Calculated properties

triclinic SiGeO4 (P1, #1) / PBEsol+D3 (remark: doubtful: it includes the strain energy of another functional's geometry) / E_mix (ref. SiO2 and GeO2, both P1): 9.157 meV per atom